According to PBEsol+DMFT, the Sc-Rh-Sn compound ScRh2Sn (space group P4/mmm) (remark: doubtful: the result may owe much to the strain of another method's geometry) has a mass enhancement m*/m of 1.063.